O in-diffusion at Al/Ru-terminated RuAl(110), the most weakly bound atom of an adsorbed layer of 10.5 O atoms/nm² (8 per cell), with the others left on the surface, from its most stable site up to 2.15 Å deep to that 2.15 to 4.3 Å deep
functional: RPBE + harmonic transition-state theory on rescaled rev-vdW-DF2 geometries and vibrations
remark: not checked against measurements
base-10 logarithm of the rate constant in s⁻¹ at 200 °C: -5.1
base-10 logarithm of the rate constant in s⁻¹ at 300 °C: -1.9
base-10 logarithm of the rate constant in s⁻¹ at 400 °C: 0.3

amorphous In-Ga oxide (In:Ga = 1:2), Ga atom (bonded to 5 O; to 4 O without the defect; 2.67 Å from the defect) at interstitial H (charge +1; as a hydroxyl; nearest metals Ga at 2.2 Å, Ga at 2.4 Å, Ga at 2.7 Å, Ga at 2.7 Å and Ga at 2.8 Å)
functional: LAK on r²SCAN geometries
remark: such values missed their lab check; a learned potential made the glass; includes a lasting rearrangement of the glass
⁷¹Ga quadrupole coupling C_Q (eQV_zz/h): 25.8 MHz

zinc and hafnium co-doped AlN, hexagonal BN-like polymorph with planarity enforced, 8.33% and 8.33% of cation sites respectively, clamped to the wurtzite phase's (0001) plane at +3% biaxial strain, one quasi-random Al40Zn4Hf4N48 cell
functional: LDA
remark: not checked against measurements
energy difference from the wurtzite film, E − E_film(wurtzite): 140.6 meV per formula unit

an O vacancy near the interface of amorphous Al2O3 on monolayer MoS2, 2.8 Å into the amorphous Al2O3 from interface 2, at a site bonded to 3 Al
functional: HSE06+D3(BJ)
remark: one site in one model; this method missed its lab check
isotropic 27Al hyperfine parameter at the most spin-polarized atom in charge state +1: 1104.9 MHz

reaction of aqueous OH⁻ and N(CH₃)₄⁺ with Si(SiH₃)₂F-H that breaks its Si-H bond (a cluster representing silicon), 3 further explicit waters, etchant at 1 mol/L, its parts already together, associative path
functional: ωB97M-V/C-PCM//B3LYP-D4
remark: this method missed its lab check; no saddle was found, so a constrained structure stands in for it
first transition-state free energy with respect to infinitely separated reactants (silicon–oxygen bond formation and hydrogen transfer, 25 °C): 27.4 kJ mol⁻¹

Ru(0001) with hcp-site O at one-quarter-monolayer coverage in a (2×2) arrangement, band of the C-C stretch of CH bonded to two C and Pt (mixed with the bend of CH bonded to two C and Pt; the 2nd highest in wavenumber of 3 such; 2 modes per cell) at the reacting site after the step Pt(MeCp)Me3 → Pt(MeCp)Me2* + Me*, 1.0 nm² cell
functional: PBEsol
remark: not checked against measurements; the product may have lower forms
per-cell infrared absorption intensity for light polarized normal to the surface: 0.3 km/mol

the aqueous oxidation of the Ge-Si bond of GeH(SiH3)2-SiH3 (a cluster model of SiGe) by H2O2 with NH3, 3 further explicit waters, etchant at 1 mol/L, its parts already together, multistep oxidation
functional: ωB97M-V/C-PCM//B3LYP-D4
remark: this method missed its lab check; ωB97M-V's barriers for Ge and SiGe are far above those from measured etch rates
Gibbs free energy barrier at 25 °C (largest rise from the reactants or any preceding minimum): 83.0 kJ mol⁻¹
log10 k (Eyring, per bond, k in s⁻¹, 25 °C, 1 M preassociated etchant): -1.8

fluorite CaF₂, F-site Se (SeF), in the growth that favours it most, with chemical potentials relative to the elements of 0 eV for Se and -4.05 eV for F
functional: r²SCAN with HSE06 band edges
remark: not checked against measurements
defect formation energy of the +2 charge state for EF at the valence band edge: -2.75 eV
defect formation energy of the +1 charge state for EF at the valence band edge: 0.20 eV
defect formation energy of the 0 charge state for EF at the valence band edge: 4.24 eV
defect formation energy of the -1 charge state for EF at the valence band edge: 9.35 eV
defect formation energy E^f for a mid-gap Fermi level: 4.24 eV

an extra O atom in amorphous WSi2, mean over cells, without zero-point energy
functional: RPBE on rescaled r²SCAN geometries
remark: not checked against measurements; the glass itself settled at a saddle, which makes this unsure; for H in metallic glasses such barriers are mostly above the measured ones; a learned potential made the glass
permeation activation energy (per atom, referenced to gas-phase triplet O₂): -0.10 eV

GaN, F interstitial defect paired with Ga-site Mn (Fᵢ–Mn_Ga), charge 0, spin 3/2, about Cs symmetry, nucleus: Ga with 4 N at 1.93 to 1.96 Å, 3.19 Å from the atom with the most spin, mean of 2 alike
functional: HSE06
remark: the isotropic part lacks core polarization
⁶⁹Ga principal hyperfine coupling constant (smallest in magnitude): 20.3 MHz
⁶⁹Ga principal hyperfine coupling constant (second largest in magnitude): 21.2 MHz
largest-magnitude principal value of the ⁶⁹Ga hyperfine tensor: 22.4 MHz

ordered Mg₀.₅Zn₀.₅Se [P4̄m2], Se-site F (FSe), an ordered alloy, with the pure elements as reservoirs
functional: rev-vdW-DF2 with HSE06 band edges
remark: not checked against measurements
defect formation energy E^f for a mid-gap Fermi level: -2.46 eV
most stable charge state with the Fermi level at midgap: 1 e

monoclinic HfO₂, N interstitial defect paired with Hf-site Ta (Nᵢ–Ta_Hf), in its lowest form at each charge
functional: DD-r²SCAN
remark: the pair may not be bound; not checked against measurements
V_rel (q = +2, EF = VBM): -2.9 Å^3
V_rel (q = +2, EF = CBM): -0.4 Å^3
formation energy shift per percent of tensile biaxial (001) strain, q = +2, at EF = EV: 4 meV/%
∂E_form/∂ε for [100] uniaxial loading with free lateral relaxation, tensile strain positive, charge +2, Fermi energy at the VBM: 79 meV/%

Zn on Ga's site with added H near the interface of Al2O3 on GaN(0001), 3.4 Å into the GaN from interface 1, the Ga face, (0001), of GaN against Al2O3
functional: r2SCAN
remark: one site in one model; not checked against measurements
H binding energy, EF at the valence band top of GaN, reference interstitial H 5.1 Å into GaN, positive when bound: 1.00 eV
binding energy (positive if bound) relative to interstitial H 5.1 Å into the GaN, Fermi level at mid-gap of GaN: 1.20 eV
binding energy of H (positive for bound) referenced to the H interstitial 5.1 Å deep in GaN, EF at the conduction-band minimum of GaN: 0.98 eV

gas-phase dissociation Rh(iPr-amd)(C2H4) → Rh(iPr-amd) + C2H4, iPr-amd: N,N'-diisopropylacetamidinato
functional: r²SCAN-D4//ωB97X-D3(BJ)
remark: not checked against measurements; a ground state's spin is unsure
bond dissociation energy at 0 K: 2.17 eV

AlFe [Pm3̄m], in shear on (110) along [001], other stresses relaxed
functional: PBEsol
remark: not checked against measurements; in r2SCAN an instability sets in before the peak
critical engineering shear strain at the stress peak: 24.5 %

HfF₄(1̄11), reaction Hf* + 4 F* + C2H6(g) → Hf vacancy + HfF3(C2H5)(g) + HF(g) at a top Hf atom (originally bonded to 6 F), 1.78 nm² cell
functional: r²SCAN+rVV10
remark: this method missed its lab check on which materials etch
net reaction energy per atom removed: 5.31 eV

second transition state for cleavage of the In–P bond in the InP cluster model In(OH)₂(H₂O)-PH₂ by OH⁻ in water, 1 further explicit water, etchant at 1 mol/L, hydrolysis; at this point: H transfer
functional: ωB97M-V/SMD//B3LYP-D4
intrinsic atomic orbital (IAO) charge on the In center: 1.56 e
IAO atomic charge on the departing P atom: -0.47 e

beta-Si3N4 [P63/m], interstitial Fe, neutral, 2 unpaired electrons, 1e20 defects/cm³, averaged over directions
functional: r²SCAN + T-matrix and Boltzmann transport
remark: this method missed its lab check; leaves out scattering by the defect's spin or reorientation; may not be converged in the phonon mesh; this method makes the pure crystal's conductivity far too high; a defect's relative effect may be much too large; rough, as an atom is too loosely held to be harmonic
suppression of the phonon thermal conductivity at 300 K: 40 %

vacant Ga site near the interface of pseudomorphic Al₀.₅Ga₀.₅N on GaN(0001), 1.0 Å into the GaN from interface 1, the Ga face, (0001), of GaN against Al0.5Ga0.5N, at a site bonded to 4 N
functional: r2SCAN
remark: one site in one model; the same calculation in HSE06 missed its lab check
trap energy ET − EV for the 0/-1 transition, with respect to the GaN valence band: 0.91 eV
trap energy ET − EV for the -1/-2 transition, with respect to the GaN valence band: 1.33 eV
trap energy ET − EV for the -2/-3 transition, with respect to the GaN valence band: 1.73 eV

adsorbed SiHCl₂ on the Si-terminated CoSi₂(111) slab with a preadsorbed iPr-amd coverage of 1.3 nm⁻², 1.49 nm² cell, iPr-amd: N,N'-diisopropylacetamidinate
functional: RPBE//rev-vdW-DF2
remark: the same calculation in rev-vdW-DF2 missed its lab check on clean surfaces; the clean surface's cell may differ in width
change in adsorbate binding energy from the clean surface (positive = weakened, negative = strengthened): 0.68 eV

gas-phase conversion of NiCl₂ to Ni(CH₃CH₂O)Cl via protonolysis by CH₃CH₂OH with release of HCl
functional: ωB97X-D3(BJ)
ΔS_rxn at 298 K and 1 bar: 1.9 J/(mol K)
ΔZPE of reaction: -11.7 kJ mol⁻¹

hafnon (HfSiO₄), Hf-site Y paired with a Si-on-Hf antisite defect (YHf–SiHf), charge -2, spin 1/2, about C1 symmetry, nucleus: Hf with 8 O at 2.03 to 2.31 Å, 3.45 Å from the atom with the most spin
functional: DD-PBE0 on HSE06 geometries
remark: the isotropic part lacks core polarization
A_iso(¹⁷⁷Hf): -1.69 MHz
¹⁷⁷Hf anisotropic hyperfine parameter b (A∥ = a + 2b): -0.04 MHz

the gas-phase ligand exchange MoH2Cp2 + TiCl4 → MoHCp2Cl + TiHCl3
functional: ωB97M-V//ωB97X-D3(BJ)
remark: not checked against measurements
enthalpy of reaction at 298 K: 99.7 kJ mol⁻¹
ΔGr at 1 bar and 100 °C: 92.9 kJ mol⁻¹
ΔGr at 1 bar and 200 °C: 91.2 kJ mol⁻¹
ΔGr at 1 bar and 300 °C: 89.5 kJ mol⁻¹
ΔGr at 1 bar and 400 °C: 87.8 kJ mol⁻¹

fluorinated rutile SnO2(110), with 4.7 terminal F and 4.7 bridging F per nm², recoil ejection of O from the surface, kick along the outward normal to the O atom, which has 3 O-Sn bonds to the surface and lies 2.02 Å below the highest atom, 1.29 nm² cell at 0 K, one trajectory after a recoil of 9.171 eV
functional: r²SCAN molecular dynamics
force on O at 5.19 fs (positive back toward the surface): 2.85 eV/Å
force on O at 10.84 fs (positive back toward the surface): 6.16 eV/Å
force on O at 16.76 fs (positive back toward the surface): 7.03 eV/Å
force on O at 27.05 fs (positive back toward the surface): 1.68 eV/Å
force on O at 40.04 fs (positive back toward the surface): 0.54 eV/Å
force on O at 54.34 fs (positive back toward the surface): 0.05 eV/Å

lattice diffusion of Sc in Al
functional: PBEsol
remark: the same calculation in r2SCAN missed its lab check
migration energy of the substitutional scandium–aluminum vacancy complex: 0.95 eV

Si₀.₅Ge₀.₅(100), with OH on each dimer's Si and H on its Ge, on alternate sides of the row, gain peak (mostly the antisymmetric deformation of CH3 bonded to N; the higher in wavenumber of 2 such) in the infrared difference spectrum (after less before, reacting groups only, field normal to the surface, 20 cm-1 line width) of the step O-H* + Hf(NMe2)4 → O-Hf(NMe2)3* + HNMe2, 1.2 nm² cell
functional: r²SCAN+rVV10
remark: not checked against measurements; one random arrangement of the alloy; the product may have lower forms
IR intensity gain per cell, expressed as a single line of equal peak height: 13 km/mol

metathesis reaction WH₃Br₂ + BH₃ → WH₄Br + BH₂Br in the gas phase
functional: collision-limit rate theory on ωB97M-V//ωB97X-D3(BJ)
remark: not checked against measurements; no saddle was found, and the real rate may be far lower; one step's saddle wasn't found in DFT; the pair may be trapped as a complex; strong spin-orbit coupling is left out
common logarithm of an upper bound on the high-pressure-limit reaction probability per collision at 100 °C: -8.6
common logarithm of an upper bound on the high-pressure-limit reaction probability per collision at 200 °C: -6.6
common logarithm of an upper bound on the high-pressure-limit reaction probability per collision at 300 °C: -5.3
common logarithm of an upper bound on the high-pressure-limit reaction probability per collision at 400 °C: -4.4

indium zinc oxide (amorphous, 5 In per 1 Zn), In atom (neighbours O at 2.05, 2.08, 2.10, 2.12 and 2.17 Å; nearest metal Zn at 3.13 Å; 2.7 Å from the defect) at an O vacancy (charge +2; the missing O was bonded to 4 In; nearest metals In at 2.3 Å, In at 2.7 Å, In at 2.7 Å, In at 2.8 Å and In at 3.4 Å)
functional: r2SCAN
remark: such values missed their lab check, which had only other elements; a learned potential made the glass
indium-115 quadrupolar coupling C_Q: 261 MHz
EFG asymmetry parameter η: 0.52

elementary step SiH₂I₂* → SiH₂I* + I* on δ-phase Ni₂Si(100) in the b < a < c axis setting (Ni termination) with Cl pre-adsorbed at 5.7 per nm², 1.05 nm² cell
functional: harmonic transition-state theory on r²SCAN+rVV10//rev-vdW-DF2
remark: the same calculation in rev-vdW-DF2 missed its lab check on clean surfaces' barriers
log10 of the reverse rate constant in s⁻¹ at 300 °C, per site at unit coverages: -1.8
log₁₀ of the reaction probability per gas-surface collision at 300 °C, without blocking by the layer: 0.0

amorphous In-Zn oxide (In:Zn = 1:5), O vacancy holding one H (charge 0; with one electron trapped on metals)
functional: LAK on r²SCAN geometries
remark: not checked against measurements; a learned potential made the glass; such forms are almost never the stable ones; most sites may ionize in a larger cell; some sites aren't minima in HSE06; some sites have a separate and much higher structure than the next lower charge's
σ of the entire EPR pattern (In, Ga and H hfs), avg. of 9 sites: 223.7 mT
σ of the entire EPR pattern (In, Ga and H hfs), min of 9 sites: 5.1 mT
maximum standard deviation of the full EPR spectrum due to In, Ga and H hyperfine coupling among 9 sites: 671.2 mT
standard deviation (1σ) across 9 sites of the overall rms ESR linewidth from In, Ga and H hyperfine coupling: 227.8 mT

gas-phase ligand exchange MoO2(acac)2 + AlCl3 → MoO2(acac)Cl + Al(acac)Cl2, acac: acetylacetonate
functional: r²SCAN-D4//ωB97X-D3(BJ)
remark: not checked against measurements
enthalpy of reaction at 298 K: -123.9 kJ mol⁻¹

amorphous oxide with a metal composition of In:Ga:Zn = 3:1:1, O atom (bonded to 3 In at 2.06 to 2.08 Å), defect-free, quenched sample 5
functional: HSE06 on r²SCAN geometries
remark: such values missed their lab check; a learned potential made the glass
oxygen-17 quadrupolar coupling C_Q: 3.43 MHz